When a randomly substituted solid solution of Sr2V0.5Fe0.5O4 in I4/mmm, tetragonal is calculated with r2SCAN+U, the enthalpy of formation is -2.81 eV/atom. We ran r2SCAN on a randomly substituted solid solution of (MoxCr1−x)2B (x = 0.25) in I4/mcm, tetragonal and found that its enthalpy of formation is -0.19 eV/atom. When SrCaCuAl in R3m, rhombohedral is calculated with r2SCAN+rVV10, the enthalpy of formation is -0.13 eV/atom. We ran r2SCAN+rVV10 on La3P2 in R-3m, rhombohedral and found that its enthalpy of formation is -1.43 eV/atom. When AgAl3As2Se2 in P-4m2, tetragonal is calculated with r2SCAN, the enthalpy of formation is -0.67 eV/atom. When a randomly substituted solid solution of HfxV1−xO2 (x = 0.625) in P2_1/c, monoclinic is calculated with r2SCAN, the enthalpy of formation is -3.30 eV/atom. We ran r2SCAN on a random alloy of CuIn0.875Ga0.125Se2 in I-42d and found that its enthalpy of formation is -0.56 eV/atom. We ran r2SCAN on a randomly substituted solid solution of Ir1−xPdx (x = 0.746) in Fm-3m, cubic and found that its enthalpy of formation is 0.09 eV/atom. When BaSiN2 in Cmce is calculated with r2SCAN, the enthalpy of formation is -1.37 eV/atom. We ran r2SCAN on a randomly substituted solid solution of VxNb1−xB (x = 0.733) in Cmcm, orthorhombic and found that its enthalpy of formation is -0.84 eV/atom. We ran r2SCAN+U on a randomly substituted solid solution of NixMg1−xWO4 (x = 0.625) in P2/c, monoclinic and found that its enthalpy of formation is -2.19 eV/atom. When a randomly substituted solid solution of ScxMn1−xSe (x = 0.75) in Fm-3m, cubic is calculated with r2SCAN, the enthalpy of formation is -1.57 eV/atom. We ran r2SCAN on a randomly substituted solid solution of ScxMg1−xNi2Sn (x = 0.5) in Fm-3m, cubic and found that its enthalpy of formation is -0.38 eV/atom. When a random alloy of Ti0.25Hf0.75CuSn in P63mc is calculated with r2SCAN, the enthalpy of formation is -0.28 eV/atom. We ran r2SCAN on a randomly substituted solid solution of Y2.167In3.833WO12 in R-3, rhombohedral and found that its enthalpy of formation is -2.54 eV/atom. We ran r2SCAN on a randomly substituted solid solution of LaxSc1−xVO4 (x = 0.125) in I4_1/amd, tetragonal and found that its enthalpy of formation is -3.14 eV/atom. When InBrF in C2/m, monoclinic is calculated with r2SCAN+rVV10, the enthalpy of formation is -1.73 eV/atom. We ran r2SCAN+rVV10 on HfZrSe4 in C2/m, monoclinic and found that its enthalpy of formation is -1.55 eV/atom. We ran r2SCAN on a randomly substituted solid solution of NbNixCr1−xP (x = 0.5) in Pnma, orthorhombic and found that its enthalpy of formation is -0.82 eV/atom. We ran r2SCAN+rVV10 on Sc3SeBr7 in P3m1, trigonal and found that its enthalpy of formation is -1.94 eV/atom. We ran r2SCAN on a randomly substituted solid solution of ZnxCu1−xWO4 (x = 0.375) in P2/c, monoclinic (remark: The cell didn't keep the structure that is given, since it was strained by 5%, so its values are those of a distorted form) and found that its enthalpy of formation is -1.92 eV/atom. When a random alloy of Cr3.75V1.25Si3 in I4/mcm is calculated with r2SCAN, the enthalpy of formation is -0.29 eV/atom. We ran r2SCAN on Hf2ON2 in I4/mmm and found that its enthalpy of formation is -2.42 eV/atom. When a randomly substituted solid solution of AgxCu1−xAlO2 (x = 0.733) in R-3m, rhombohedral is calculated with r2SCAN, the enthalpy of formation is -2.20 eV/atom.